{"formula": "cubic TiFe4Zn", "sg": "F-43m", "xc": "DFT-PBEsol", "remark": "doubtful", "volume [Å³ per atom]": 11.9}